Computed values

formula  symmetry  system  method  energy of cleavage [J m-2]
HfSeH2  No. 166  2D sheet, 2 layers thick  r²SCAN+D3(BJ)  0.4
HgCdTe2  No. 14  2D sheet, 2 layers thick  PET-OMat-S+D3(BJ) (machine-learned potential)  0.4
Zr2Pt3Se10  C2/m  sheet, 1 layer  rVV10  0.4
Cu2Sb2S5  C2/m  sheet, 2 layers  r²SCAN+D3(BJ)-ATM+SOC  0.3
SnKFBr2  No. 11  2D sheet, number of layers: 1  r²SCAN+D3(BJ)  0.2
TaTe4I  No. 2  2D sheet, 2 layers thick  HSE06+D3  0.2
TeAsCl  P63mc  sheet, 5 layers  PET-OMat-S+D3(BJ) (machine-learned potential)  0.5
USb2O6  No. 12  2D sheet, 2 layers thick  r²SCAN+D3(BJ)  0.6
ZrTe  P4/nmm  sheet, 1 layer  rVV10  0.6
Sn2ZrS6  No. 162  2D sheet, 2 layers thick  HSE06+D3  0.2
TaHf2S5Te  No. 8  2D sheet, 2 layers thick  r²SCAN+D3(BJ)  0.4
Zr2Hf3Se10  No. 12  2D sheet, 2 layers thick  MACE-MPA-0+D3(BJ) (machine-learned potential)  0.5